First-principles data

CsRe12Si10Sb2 (space group P4/mmm)
functional: DFT (r2SCAN)
mass per unit volume: 11.74 g/cm3
decomposition energy ΔEd (compound minus competing phases): 257 meV per atom
cohesion energy: 5.80 eV atom⁻¹
DOS at the Fermi level: 0.61 per eV per atom